Crystal & Symmetry & System & Method & Remark & Result \\
\hline
beta-gallium oxide & - & substitutional Mg on the Ga site, on the Ga site with 6 O neighbours at a mean 2.00 Å, net spin 1 μB at charge 0 and 0 μB at charge -1 & DD-r2SCAN & this level is far from its measurements; such values missed their lab check & reorganisation energy λ for q = 0, starting at the q = -1 equilibrium geometry 1.20 eV; electron–phonon coupling strength (Huang–Rhys factor) in charge state 0, from the geometry of charge state -1 32; energy of the effective phonon mode at charge 0, 1D configuration coordinate for the 0/-1 transition 32 meV; reorganisation energy λ for q = -1, starting at the q = 0 equilibrium geometry 1.48 eV; electron–phonon coupling strength (Huang–Rhys factor) in charge state -1, from the geometry of charge state 0 35; energy of the effective phonon mode at charge -1, 1D configuration coordinate for the 0/-1 transition 38 meV \\
hexagonal gallium nitride & - & missing N atom next to substitutional Mg on the Ga site, charge +1, spin 1/2, about Cs symmetry, nucleus: N with 4 Ga at 1.90 to 1.97 Å, 1.9 Å from the atom with the most spin, mean of 2 alike & r2SCAN on HSE06 geometries & this charge is never the stable one; in a test radical the isotropic part was over 25% off the all-electron value & a$_{iso}$(¹⁴N) 6.37 MHz; axial part b of the ¹⁴N hyperfine interaction (A∥ = a$_{iso}$ + 2b) 1.74 MHz \\
thermal PtSi ALD on PtSi(011) (Si termination, b < a < c) with Pt(CH$_2$CHCH$_2$)$_2$ as the precursor and Si$_2$Cl$_6$ followed by H$_2$ as co-reactants & - & doses: 10 Pa for 2 s then 100 Pa for 10 s then 100 Pa for 10 s, with 5 s purges & a mean-field microkinetic model on optB88-vdW//rev-vdW-DF2 (worse than guessing on published processes) & this model missed its lab check; growth from the precursor alone may be false; the model has no sink for the precursor's carbon, so any that stays limits growth; saturation is unsure, as dense layers rebuild the surface; no growth of PtSi, with solid C favoured; that may be false, as this functional puts deposition too far uphill; not yet steady & net number of Pt atoms deposited per unit area per cycle at 200 °C 0.00 atoms/nm²; net number of Si atoms deposited per unit area per cycle at 200 °C 0.00 atoms/nm² \\
R-stacked 2L-MoS$_2$ halfway along the sliding coordinate connecting the AbA BcB and AbA CaC states & - & sites lettered from the bottom, anions in capitals, in an applied vertical field D/ε0, positive upward, atoms held fixed & DFT (LDA) & not checked against measurements & total energy minus that of AbA BcB stacking in an applied vertical field of -2 V/nm 20.32 meV per unit cell; total energy minus that of AbA BcB stacking in an applied vertical field of -1 V/nm 19.95 meV per unit cell; total energy minus that of AbA BcB stacking in an applied vertical field of -0.4 V/nm 19.72 meV per unit cell; total energy minus that of AbA BcB stacking in an applied vertical field of 0 V/nm 19.56 meV per unit cell; total energy minus that of AbA BcB stacking in an applied vertical field of 0.4 V/nm 19.40 meV per unit cell; total energy minus that of AbA BcB stacking in an applied vertical field of 1 V/nm 19.16 meV per unit cell \\
substitutional Cu at the Ti site 1.3 Å below the Al-terminated γ-TiAl(110) surface & - & indices of the four-atom cell & BEEF-vdW on rescaled rev-vdW-DF2 geometries & the same calculation in rev-vdW-DF2 missed its lab check on pure metals & Cu-for-Ti substitution energy vs. solid copper and titanium 0.56 eV; energy change on moving the impurity to this site from an equivalent site 4.2 Å below the surface 0.01 eV \\
ruthenium & P6$_3$/mmc, no. 194 & S replacing Ru at the peak of the γ-surface path for a 1/3[-12-10] displacement on (10-10) & DFT-r2SCAN & not checked against measurements; a lower structure may be missing & E$_{seg}$ at the site nearest the fault plane, negative for binding -0.930 eV; segregation energy at the lowest-energy site near the fault (negative = bound) -0.974 eV \\
reaction HCl* → Cl* + H* on Al-terminated θ-CuAl2(001) precovered with 5.5 Cl per nm² & - & 1.46 nm² cell & RPBE//rev-vdW-DF2 & any barrier to entering the layer is left out & TS energy vs. gas-phase reactant 0.55 eV \\
amorphous In-Ga-Zn oxide (In:Ga:Zn = 5:1:3) & - & In atom (bonded to 5 O; to 6 O without the defect; 3.48 Å from the defect) at interstitial H (charge -1; as H on metal; nearest metals In at 1.8 Å, Zn at 1.9 Å, In at 2.3 Å, Ga at 2.5 Å and Zn at 3.4 Å) & DFT-r2SCAN & such values missed their lab check, which had only other elements; a learned potential made the glass; usually not the lowest form at this charge & ¹¹⁵In nuclear quadrupole coupling constant (C_Q) 160 MHz; asymmetry parameter η of the electric field gradient tensor 0.41 \\